Calculated properties

MgZn12 (No. 139) by a learned potential, at 300 K with vibrations, on a structure that the potential relaxed and DFT didn't -> MLIP atomic volume at room temperature with phonon contributions 15.94 A^3/atom
Al9Hf2Os3 (No. 63) by a learned potential, at 300 K with vibrations, on a structure that the potential relaxed and DFT didn't -> MLIP atomic volume at room temperature with phonon contributions 15.86 A^3/atom